Simulation summary

A15 Nb₃Ir (110) by r2SCAN+rVV10 → work function 4.06 eV
Nb₄V₃ (001) in Fmmm by DFT (r2SCAN) → work function 4.70 eV
Zr2NbGe2 in P4/mbm, (221) surface by DFT (r2SCAN) → work function 4.00 eV
YAlC (101) in Cmcm by r2SCAN+D4 → work function 3.57 eV
LaTiGe3 in P63/mmc, (11-20) surface by DFT (r2SCAN) → work function 4.20 eV
Ta₃Sb (111) in Pm-3n by DFT (r2SCAN) → work function 3.91 eV
LuNiBC (112) in P4/nmm, ISPIN = 1 by DFT (r2SCAN) → work function 3.97 eV
Nb₅N₆ (11-20) in P6₃/mcm by DFT (r2SCAN) → work function 3.68 eV
LaPtGe (110) in I4₁md by DFT-PBEsol → work function 3.68 eV
Sc₆MnSb₂ (10-10) in P-62m by DFT (r2SCAN) → work function 3.41 eV
Zr₇Pd₃ (10-10) in P6₃mc by DFT (r2SCAN) → work function 3.61 eV
Nb₂VSe₄ (20-1) in C2/m by r2SCAN+rVV10 → work function 4.69 eV
Ta₃MoCo₂ (110) in Fmm2, ISPIN = 1 by DFT (r2SCAN) → work function 4.37 eV
YMg₄Cu (230) in Cmmm by DFT (r2SCAN) → work function 3.68 eV
hcp Ru in P63/mmc, (10-12) surface by DFT (r2SCAN) → work function 4.59 eV [experiment: Ru (P63/mmc): work function 4.52 eV (mean of literature values, surface cleanliness less certain)]
Li6Ba2Mg in C2/m, (100) surface by r2SCAN+rVV10 → work function 2.51 eV
Zr₄ZnO₂ (130) in Cmcm by DFT (r2SCAN) → work function 3.51 eV
Hf2Pd2In in P4/mbm, (111) surface by DFT (r2SCAN) → work function 3.95 eV
CoAlSi (001) in P2₁/m, ISPIN = 1 by DFT (r2SCAN) → work function 3.89 eV
TaRhSi (112) in Pnma by DFT (r2SCAN) → work function 4.67 eV
BaAg₂In₂ (013) in Pnma by DFT (r2SCAN) → work function 3.30 eV
CaRuO3 in Pnma, (121) surface by DFT (r2SCAN) → work function 4.63 eV
PrRhBr (0001) in P-3m1 by r2SCAN+rVV10 → work function 4.71 eV
V6O11 in P-1, (001) surface by DFT (r2SCAN) → work function 4.76 eV
BaMn2Ge2 in I4/mmm, (001) surface by DFT (r2SCAN) → work function 1.60 eV
Ni₂Ga₂Ge (01-12) in P-3m1, ISPIN = 1 by DFT-PBEsol → work function 4.75 eV
ScB₄ (001) in P4/mbm by r2SCAN+rVV10 → work function 3.88 eV
HoTl (321) in Pm-3m by DFT (r2SCAN) → work function 3.54 eV
Pd₄Ge (1-11) in P-1 by DFT (r2SCAN) → work function 4.93 eV
keithconnite (Pd₂₀Te₇), (11-23) slab by DFT (r2SCAN) → work function 4.74 eV
RbAu3Ga2 in Pnma, (101) surface by DFT (r2SCAN) → work function 2.94 eV
Co₁₄Ni (001) in P4₂/mnm by DFT (r2SCAN) → work function 4.45 eV